Computed values

Calculations on MgSnSeTe (No. 123) with PET-MAD-S 1.6 (machine-learned potential) yield a lowest optical phonon at the zone centre (negative if imaginary) of -108.1 cm⁻¹.
With DFT (LDA), we obtain for YSeH (No. 187) (uniaxial ε_[11-20] = +2.4%, ε⊥ = 0) a lowest optical phonon at the zone centre (negative if imaginary) of 187.7 cm⁻¹.